## BaAg₂In₂ (Pnma, no. 62)
DFT (r2SCAN) results
intraband plasma frequency: 3.46 eV
RMS Fermi velocity: 4.51 ×10⁵ m/s
bulk resistivity × electron mean free path: 20.4 ×10⁻¹⁶ Ω m²
lowest plasma frequency ωp: 2.66 eV
plasma frequency along the direction where it is highest: 4.28 eV
ρλ product along the best axis: 13.6 ×10⁻¹⁶ Ω m²

## Ga₂TeSe₂ (Cc, no. 9)
r2SCAN+rVV10 results
EFG Vzz (Te): -25.5 ×10²¹ V/m²
(Vxx − Vyy)/Vzz at the Te site: 0.21

## Li₂Ta₄O₁₁ (R-3c, no. 167)
hybrid DFT (HSE06) results
theoretical minimum direct band gap: 5.18 eV
theoretical band-gap energy (incl. SOC): 4.89 eV
theoretical min. direct gap (incl. SOC): 5.13 eV

## WNiB₂ (Pnma, no. 62)
DFT (r2SCAN) results
closest B–B contact distance: 1.77 Å
dNN(Ni–B): 1.96 Å
dNN(W–B): 2.36 Å

## Co₅Ge₃ (Cmmm, no. 65)
DFT (r2SCAN) results
heat of formation: 0.02 eV atom⁻¹

## Sc₃Cu₃Ge₂Si (P-62m, no. 189)
DFT (r2SCAN) results
G: 79.7 GPa
Young's modulus: 195 GPa
transverse contraction ratio: 0.22
mass density: 5.81 g/cc
bulk modulus −V(∂P/∂V): 116 GPa
universal elastic anisotropy index: 0.13

## Co₃IrTe₈ (C2/m, no. 12)
r2SCAN+rVV10 results
elastic stiffness C44: 38.5 GPa
elastic stiffness C55: 18.6 GPa
elastic stiffness C66: 19.4 GPa
elastic stiffness C15: 0.3 GPa
elastic stiffness C25: 8.8 GPa
elastic stiffness C35: -8.3 GPa

## Sr₅Pb₃ (I4/mcm, no. 140)
DFT (r2SCAN) results
CIE L*: 79
a* (CIELAB colour): -2
colour coordinate b*: 1
chroma (C*ab): 3

## K₂NaPdF₆ (I4/mmm, no. 139)
DFT (r2SCAN) results
CBM effective mass: 2.90 m₀

## V2O5 (Cc)
DFT (r2SCAN) results
G: 24.9 GPa
Young's modulus: 59.7 GPa
transverse contraction ratio: 0.20
mass density: 3.21 g/cc
bulk modulus −V(∂P/∂V): 19.5 GPa
universal elastic anisotropy index: 4.9
observed: V2O5 (Pmmn): bulk modulus 50 GPa; V2O5 (orthorhombic, Pmmn): density 3.36 g/cm³

## PbMgMn₂Cl₈ (P2/m, no. 10)
r2SCAN+U+rVV10 results
V/N: 24.1 Å3/atom

## Cs₂PuBr₄F₂ (P-1, no. 2)
r2SCAN+U results
net spin moment: 0.44 μB per atom